DFT results

Ti2VTc (#225) by r²SCAN -> density 6.62 g/cc, formation energy with respect to competing phases -1 meV per atom, cohesive energy of the solid 5.39 eV atom⁻¹, Fermi-level density of states 0.63 per eV per atom
CuAl4BSe8 (#216) by r²SCAN -> density 4.90 g/cc, formation energy with respect to competing phases 156 meV per atom, cohesive energy of the solid 3.83 eV atom⁻¹
CsTaWO6 (#46) by r²SCAN -> density 7.00 g/cc, formation energy with respect to competing phases -42 meV per atom, cohesive energy of the solid 6.47 eV atom⁻¹
PoTe2 (#164) by optB86b-vdW -> density 7.47 g/cc, formation energy with respect to competing phases -4 meV per atom, Fermi-level density of states 0.01 per eV per atom
Ca2SmTaO6 (#4) by r²SCAN -> density 6.36 g/cc, formation energy with respect to competing phases -13 meV per atom
LiY3C (Pm-3m) by r²SCAN -> density 3.83 g/cc, formation energy with respect to competing phases 106 meV per atom, cohesive energy of the solid 4.46 eV atom⁻¹, Fermi-level density of states 0.57 per eV per atom
Sc2Zr3Sn3B (#193) by r²SCAN -> density 6.57 g/cc, formation energy with respect to competing phases -4 meV per atom, cohesive energy of the solid 5.34 eV atom⁻¹, Fermi-level density of states 0.55 per eV per atom
Si12C13P (#82) by r²SCAN -> density 3.27 g/cc, formation energy with respect to competing phases 44 meV per atom, cohesive energy of the solid 6.32 eV atom⁻¹, Fermi-level density of states 0.07 per eV per atom